Simulation summary

Task: estimate the ωB97M-V/SMD//B3LYP-D4 result for the fifth intermediate in the aqueous cleavage of the Si-N bond of Si(NH2)3-NHSi(CH3)3 (a cluster model of SiCN) by water (helped by H3PO4) (3 further explicit waters, etchant at 1 mol/L, associative path; at this point: adduct).
Answer: Si-N Wiberg bond order (bond to the leaving group) 0.69, partial charge on the central Si from IAO population analysis 1.73 e and IAO charge on the leaving N -1.17 e

Task: estimate the ωB97M-V/SMD//B3LYP-D4 result for the third intermediate in the aqueous cleavage of the Si-N bond of Si(NH2)2F-NHSiH3 (a cluster model of silicon nitride) by water (4 further explicit waters, in pure water, associative path; at this point: adduct).
Answer: Si-N Wiberg bond order (bond to the leaving group) 0.76, partial charge on the central Si from IAO population analysis 1.81 e, IAO charge on the leaving N -1.19 e and new-bond Si–O Wiberg index 0.66